## zirconium disulfide/Mo0.25W0.75S2 vdW heterojunction
HSE06 with r2SCAN's spin-orbit shift results
calculated Eg(Mo0.25W0.75S2): 2.05 eV
calculated Eg(ZrS2): 1.98 eV